HSE06 on r²SCAN+rVV10 geometries gives an Y_Zr + V_O complex at the (010)-plane 180° domain wall in Pca2₁ orthorhombic ZrO2 (Pbca-type wall reversing the tetragonal pattern but keeping polar-layer registry, q = +1 complex involving a 3-coordinate O site, at (0, 0, 0) and (0.25, -0.25, -0.25) in the paraelectric parent cell, one per 54 Å² of wall) (remark: not checked against measurements; the defect partly reverses its neighbours; the defect changes its form as the wall passes; uncorrected for its images' field, which can attract the wall) a magnitude of ΔE between the domains on either side of the wall of 0.150 eV.
PBEsol on r²SCAN+rVV10 geometries gives an Y_Hf + V_O complex at the (100)-plane 180° domain wall in Pca2₁ orthorhombic Hf0.5Zr0.5O2 (opposite tetragonal pattern in the two domains, no polar-layer offset, cation species alternating plane by plane along [001], defect complex of charge +1 at fractional coordinates (0, 0, 0) and (-0.25, -0.25, 0.25) of the nonpolar parent phase, 3-fold oxygen site, one complex per 51 Å² of wall) (remark: not checked against measurements; uncorrected for its images' field, which can attract the wall) a magnitude of ΔE between the domains on either side of the wall of 0.008 eV.
PBEsol on r²SCAN+rVV10 geometries predicts that S in place of N at the 180° domain wall on (10-10) in wurtzite AlN (the zigzag inversion boundary IDB*, charge +1, one defect per 93 Å² of wall) (remark: not checked against measurements; uncorrected for its images' field, which can attract the wall) has a magnitude of ΔE between the domains on either side of the wall of 0.000 eV.
LDA on r²SCAN+rVV10 geometries predicts that an La_Hf + V_O complex at the (010)-plane 180° domain wall in Pca2₁ orthorhombic HfO2 (no sign change of the tetragonal order parameter at the wall, polar sheets in register, charge +1 defect at (x, y, z) = (0, 0, 0) and (-0.25, -0.25, -0.25) of the nonpolar parent cell, 3-fold O site, one such defect every 53 Å² of wall) (remark: not checked against measurements; the defect's form is only metastable; uncorrected for its images' field, which can attract the wall; the defect changes its form as the wall passes) has a magnitude of ΔE between the domains on either side of the wall of 0.320 eV.
HSE06 on r²SCAN+rVV10 geometries gives 180° domain wall on (100) in ferroelectric orthorhombic Pca2_1 HfO2 with Si substituted for Hf at the wall (tetragonal order retained and polar layers in registry across the DW, defect charge 0, site (0.5, 0, 0.5) of the nonpolar reference cell, 1 defect/51 Å² of DW) (remark: not checked against measurements) a magnitude of ΔE between the domains on either side of the wall of 0.001 eV.
r²SCAN+rVV10 predicts that an Al_Hf + V_O complex at the (010)-plane 180° domain wall in Pca2₁ orthorhombic Hf0.5Zr0.5O2 (tetragonal pattern preserved, polar layers aligned, layered cation ordering along c, charge state +1, defect at (0, 0, 0) and (-0.25, -0.25, 0.25) in the nonpolar parent cell, 3-fold coordinated O site, one defect per 53 Å² of wall area) (remark: not checked against measurements; uncorrected for its images' field, which can attract the wall) has a magnitude of ΔE between the domains on either side of the wall of 0.140 eV.
PBEsol on r²SCAN+rVV10 geometries predicts that an La_Zr + V_O complex at the (010)-plane 180° domain wall in Pca2₁ orthorhombic ZrO2 (no sign change of the tetragonal order parameter at the wall, polar sheets in register, charge +1 defect at (x, y, z) = (0, 0, 0) and (-0.25, -0.25, -0.25) of the nonpolar parent cell, 3-fold O site, one such defect every 54 Å² of wall) (remark: not checked against measurements; the defect's form is only metastable; uncorrected for its images' field, which can attract the wall; the defect changes its form as the wall passes) has a magnitude of ΔE between the domains on either side of the wall of 0.236 eV.
r²SCAN on r²SCAN+rVV10 geometries gives a proton bound to O at the head-to-tail 90° domain wall on (011) in polar orthorhombic (Pca21) HfO2 (a twin that exchanges b and c, by the operation (a,c,b), charge +1, defect at (0.25, 0.75, 0.75) of the non-polar parent's cell, 3-fold O site, one defect per 74 Å² of wall) (remark: not checked against measurements; the periodic cell distorts the wall's potential step; uncorrected for its images' field, which can attract the wall) a magnitude of ΔE between the domains on either side of the wall of 0.003 eV.
HSE06 on r²SCAN+rVV10 geometries gives wurtzite AlN with As replacing N at the 180° domain wall on (21-30) (IDB* with kinks 2.5 u.c. apart, migration step = shift of the existing kinks, q = 0, A_wall = 82 Å² per defect) (remark: not checked against measurements) a magnitude of ΔE between the domains on either side of the wall of 0.000 eV.
r²SCAN+rVV10 predicts that a protonic defect bonded to O at the (100) 180° domain wall of ferroelectric orthorhombic Hf0.5Zr0.5O2 (space group Pca2₁) (tetragonal pattern preserved, polar layers aligned, layered cation ordering along c, charge state +1, defect at (0.25, 0.75, 0.25) in the nonpolar parent cell, 3-fold coordinated O site, one defect per 51 Å² of wall area) (remark: not checked against measurements; uncorrected for its images' field, which can attract the wall) has a magnitude of ΔE between the domains on either side of the wall of 0.022 eV.
r²SCAN+rVV10 gives an O vacancy at the 180° domain wall on (010) in polar orthorhombic (Pca2₁) Hf0.5Zr0.5O2 (with the tetragonal pattern kept and the polar layers in register, cations ordered in planes that alternate along c, at +1% biaxial strain across the polar axis, charge +2, defect at (0.25, 0.75, 0.25) of the non-polar parent's cell, 3-fold O site, one defect per 53 Å² of wall) (remark: not checked against measurements; the periodic cell distorts the wall's potential step; uncorrected for its images' field, which can attract the wall) a magnitude of ΔE between the domains on either side of the wall of 0.016 eV.
r²SCAN on r²SCAN+rVV10 geometries predicts that 180° domain wall on (100) in ferroelectric orthorhombic Pca2_1 HfO2 with Zr substituted for Hf at the wall (tetragonal order retained and polar layers in registry across the DW, defect charge 0, site (0.5, 0, 0.5) of the nonpolar reference cell, 1 defect/51 Å² of DW) (remark: not checked against measurements) has a magnitude of ΔE between the domains on either side of the wall of 0.000 eV.